Simulation summary

HSE06 run on As1 Bi1 Ca1 Sr1 Zn1 (space group Cmc2₁) finished: calculated band gap = 0.48 eV
HSE06 run on Li3HS (space group Pm-3m) finished: calculated band gap = 5.27 eV
HSE06 run on SrAu2(SO4)4 (space group C2/c) finished: calculated band gap = 3.54 eV
DD-r²SCANH with spin-orbit coupling run on Ge1 O4 Ti1 (space group I4̄m2) finished: calculated band gap = 4.69 eV
r²SCAN run on Pt4 Si1 Zn2 (space group P4/mmm) finished: calculated band gap = 0.00 eV
HSE06 run on BeSn2OF4 (space group P-1) finished: calculated band gap = 3.96 eV
HSE06 run on In2TeSe4 (space group I4/m) finished: calculated band gap = 2.05 eV
G0W0 with spin-orbit coupling run on AgNbCl6 (space group R-3) finished: calculated band gap = 2.59 eV
HSE06 run on dinitrogen pentoxide (space group C2/c) finished: calculated band gap = 5.92 eV
r²SCAN run on sulvanite-type copper vanadium selenide finished: calculated band gap = 1.00 eV
r²SCAN run on Al1 La1 Sn1 (space group I4₁md) finished: calculated band gap = 0.00 eV
r²SCAN run on YMn2PN (space group Cmcm) finished: calculated band gap = 0.00 eV